DFT results

Formula  Symmetry  System  Functional  Result
LaZrN<sub>2</sub>  R-3m  +2.25% equibiaxial strain in (0001), other strain components zero  r²SCAN  mean nearest-neighbor separation 2.415 angstrom; distance from lanthanum to the closest atom in its first coordination shell 2.643 angstrom; longest La–neighbour distance in the first coordination sphere 2.643 angstrom
β-RbCuC<sub>2</sub>  -  -  r2SCAN+D3(BJ)  directionally averaged hole effective mass (harmonic mean) 0.986 m0